When a tetragonal SrRuSb2(100) slab (P4/nmm, No. 129) (6.5 Å film) is calculated with GGA-PBEsol (remark: doubtful), the DOS within ~0.2 eV of EF is 0.688 states/eV per atom.

When a neutral native tellurium interstitial in tetragonal U2O2Te (I4/mmm, No. 139) (25-atom cell) is calculated with GGA-PBEsol, the maximum atomic displacement in the host lattice is 1.341 Å.

We ran r²SCAN on tetragonal MgPt6Al (P4/mmm, No. 123) and found that its DOS within ~0.4 eV of EF is 0.646 states/eV per atom.

We ran GGA-PBEsol on a trigonal NaRhS2(10-10) slab (P-3m1, No. 164) (9.3 Å film) and found that its WF is 4.68 eV.

We ran HSE06 on a neutral V interstitial in Ba3Hf2VO9 (P-3m1) (30-atom cell) (remark: doubtful) and found that its DOS within ~0.4 eV of EF is 0.006 states/eV per atom.

Experiment gives ZnO0.5S0.5 (alloy) a band gap of 2.6 eV (films by pulsed laser deposition and ALD). We ran HSE06 on a tetragonal Zn2OS(110) slab (I-42d, No. 122) (3.5 Å film) and found that its theoretical VBM–CBM gap is 4.01 eV.

When nickel incorporated on the copper sublattice (12-fold site) in hexagonal Hf3Cu4Si2 (P-62m, No. 189) (1 in 12) is calculated with r²SCAN, the a-axis lattice constant is 6.271 Å, the lattice constant c is 3.939 Å, the average distance from the dopant site to its 12 nearest neighbors is 2.735 Å and the lattice volume change on a per-atom basis is -0.369 %.

When orthorhombic Zr2Cu3AgSi4 (C222, No. 21) is calculated with PET-OMAD-S (machine-learned potential), the modulus of rigidity (Hill average) is 57.06 GPa, the E_VRH is 150.9 GPa, the highest Gamma-point phonon wavenumber of the calculated cell is 524.5 1/cm, the E_mix (ref. ZrCu2Si2 and ZrAg2Si2, both I4/mmm) is 18.64 meV atom⁻¹, the Hill-averaged Poisson ratio is 0.323 and the isotropic aggregate VP is 5.700 km/s.